Simulation summary

We ran SevenNet-l3i5 (machine-learned potential) on CsInO8W2 [P-3m1] and found that its cell volume per atom is 22.1 Å³ per atom. We ran PBEsol on Ruddlesden–Popper O7Sr3Ti2 (under biaxial strain of +1.6% in the (001) plane, other dimensions fixed) and found that its total energy per atom referenced to zero strain is 7.121 meV per atom and its average of the two in-plane principal stresses (tension taken as positive) is 5.366 GPa.